Computed values

harmonic transition-state theory on RPBE//rev-vdW-DF2 run on the reaction Ir(EtCp)(CO)2* → Ir(CO)2* + (EtCp)* on Ir(111) precovered with 5.6 NH per nm², 1.61 nm² cell (remark: the layer has a lower arrangement that the search missed; the barrier may be too high, as the path starts above the reactants' lowest state; the layer rearranges into a higher form than its reference, and a lower one may exist; the search may have missed a lower arrangement of the layer; no saddle, and the path may rise further; may be too fast, as any rise to the separated fragments isn't counted) finished: decadic logarithm of the reactive sticking coefficient at 300 °C in the absence of blocking by the layer = -12.6
harmonic transition-state theory on RPBE//rev-vdW-DF2 run on surface reaction MoOCl₃_ads → MoOCl₂_ads + Cl_ads on Mo(110) with 10.7 × 10¹⁴ cm⁻² of preadsorbed Si, surface cell area 1.12 nm² (remark: may be too fast, as any rise to the separated fragments isn't counted) finished: log10 γ at 300 °C, γ = reaction probability per gas-surface collision = -1.1